First-principles data

Compound, Symmetry, System, Functional, Remark, Calculated bandgap energy [eV]
ZrIr6Al, P4/mmm, +2% uniaxial strain along [001], WC, -, 0.00
tetragonal In3LiSb2Te2, P-4m2, -, HSE06 hybrid DFT, -, 0.96
Pb4SSe2Te, C2/m, -1.5% biaxial strain in the (001) plane, HSE06 hybrid DFT, "doubtful: the step to a band edge, which was taken from another method's bands, may not hold here", 0.59
orthorhombic Au4HfScSi2, Amm2, -, HSE06 hybrid DFT, -, 0.00